Computed values

At the r²SCAN level, Si-site Pb in β-Si3N4 (net spin 1 μB at charge -1 and 0 μB at charge -2) (remark: one charge is never the lowest (negative U); it has rearranged away from the named sites; this method missed its lab check) shows a transition level above valence band (-1/-2) of 1.67 eV and a transition level below conduction band (-1/-2) of 3.32 eV.

According to optB88-vdW//rev-vdW-DF2, CH3C(CH2)NC(CH3)NC(CH2)CH2(ads) → CH3C(CH)NC(CH3)NC(CH2)CH2(ads) + H(ads) on the Cu(111) surface (remark: not checked against measurements) has a reaction energy (each species adsorbed separately) of 0.48 eV.

According to GGA-PBEsol, non-polar orthorhombic (Pbcn) HfO2 with Ca on 3.12% of the cation sites, compensating vacancies on 1.56% of the O sites and uncompensated vacancies on 1.56% of the O sites (stress-free, one quasi-random Hf31CaO62 cell) (remark: not checked against measurements) has a shortest edge of the pseudocubic cell of 4.920 Å, a middle edge of the pseudocubic cell of 5.198 Å and a longest edge of the pseudocubic cell of 5.692 Å.

At the RPBE//rev-vdW-DF2 level, the dissociation of adsorbed Al(C2H5)I into adsorbed Al(C2H5) and I on the Al/Sc-terminated Al3Sc(111) surface shows an activation barrier from the adsorbed reactant of 0.04 eV.

At the HSE level, C-site Y in 3C-SiC (No. 216) (with the pure elements as reservoirs) (remark: a hybrid suits this metal reservoir poorly; not checked against measurements) shows a formation energy with Fermi level at valence band top (charge 0) of 10.24 eV.

At the RPBE//rev-vdW-DF2 level, N2_ads → 2 N_ads on MoSi2(112) (tetragonal, Si-terminated, N precoverage 9.7 nm⁻²) (1.24 nm² cell) (remark: not checked against measurements; the surface itself rearranges; the layer rearranges into a lower form than its reference; the layer has a lower arrangement that the search missed; may include a further rebuilding of the surface) shows a reaction energy (each species adsorbed separately) of -0.27 eV.

According to rev-vdW-DF2//r2SCAN+rVV10, the reaction [C5H7O2]* + Mo(C6H6)2 → [C5H7O2]Mo(C6H6)* + C6H6 at a full inhibitor layer of acetylacetone (enol) (bound by Hacac → C5H7O2* + ½ H2; 3.3 per nm²), less one molecule per cell, on clean Mo(110) surface (1.54 nm² cell) (remark: not checked against measurements; a structure isn't fully relaxed; from a constrained structure, not a true saddle; the constraint may raise the top) has a transition-state energy (relative to the separated reactants) of 2.02 eV.

At the harmonic transition-state theory on RPBE//rev-vdW-DF2 level, Mo(C6H6)(NH3)* → Mo(C6H6)* + NH3* on the Mo/N-terminated β-Mo2N(001) surface (remark: the program warned about an electronic state) shows a log10 of the backward rate constant in s⁻¹ (300 °C, per site at unit coverages) of -1.0.

At the r²SCAN level, a complex of a Ga monovacancy and a H interstitial defect in β-Ga2O3 (in its lowest form at each charge) (remark: not checked against measurements) shows a relaxation volume (charge -1, Fermi level at the valence band top) of -3.0 Å³ and a relaxation volume (charge -1, Fermi level at the conduction band bottom) of -10.3 Å³.

According to GGA-PBEsol, polar orthorhombic (Pca21) ZrO2 with Y on 12.5% of the cation sites and W on 6.25% of the cation sites (stress-free, one quasi-random Zr26Y4W2O64 cell, single domain, axis 1 the long one and 3 along the polarization as counted from fluorite) (remark: not checked against measurements) has a piezoelectric constant e33 of -1.74 C/m², a piezoelectric constant e31 of -1.95 C/m², a piezoelectric constant e32 of -1.85 C/m², a piezoelectric constant e15 of -0.30 C/m² and a piezoelectric constant e24 of 0.72 C/m².

According to PBE0-D3(BJ)//ωB97X-D3(BJ), the gas-phase dissociation HfCp2(OMe)2 → HfCp2(OMe) + OCH3 (remark: not checked against measurements) has a bond dissociation energy at 0 K of 4.08 eV.

At the B3LYP-D4/C-PCM with 12 explicit outer waters level, the [Hg(NH3)2(H2O)2]2+ cation in aqueous media (seesaw, singlet) shows a mean bond length from Hg to ammonia of 2.106 Å, a mean bond length from Hg to water of 2.739 Å, a number of hydrogen bonds donated to the outer waters of 8 and a number of hydrogen bonds accepted from the outer waters of 1.